Simulation summary

formula & space group & system & method & remark & surface energy γ [J/m^2] \\
\hline
Al3FeZr3Si2 & P-62m & (10-10) face, 11.4 Å film & HSE06 & doubtful: it includes the strain energy of another functional's geometry & 1.6 \\
TiGe & Cmcm & (001) surface, 5.5 Å film & r²SCAN & - & 1.5 \\
Ti2TaNb3 & P-1 & (010) surface, 10.7 Å film & vdW-DF-cx & doubtful: it includes the strain energy of another functional's geometry & 2.7 \\
scandium monogermanide (ScGe) & I41/amd & (001) face, 10.0 Å film & r²SCAN+SOC & doubtful: it includes the strain energy of another functional's geometry & 1.1 \\
PdBi2 & Fm-3m & (110) face, 9.5 Å film & HSE06 & doubtful: it includes the strain energy of another functional's geometry & 0.6 \\
HfIn2SiO7 & Cm & (010) face, 13.2 Å film & HISS & doubtful: it includes the strain energy of another functional's geometry & 1.1 \\
RuCr2V3 & P4/mmm & (101) face, 8.3 Å film & r²SCAN+rVV10 & - & 3.7 \\
Bi2Ca3NaH & Immm & (100) face, 6.9 Å film & HSE06 & doubtful: it includes the strain energy of another functional's geometry & 0.9 \\
SnCdK2S4 & I-4 & (100) face, 7.2 Å film & HSE06 & - & 0.2 \\
Ga2Cu2LaMg & P-3m1 & (11-20) face, 8.5 Å film & HISS & doubtful: it includes the strain energy of another functional's geometry & 1.2 \\
PdCs2H2 & Pnnm & (001) face, 10.8 Å film & r²SCAN+SOC & doubtful: it includes the strain energy of another functional's geometry & 0.2 \\
NbTiHfN3 & P3m1 & (11-20) face, 9.3 Å film & HSEsol+SOC & doubtful: it includes the strain energy of another functional's geometry & 2.7 \\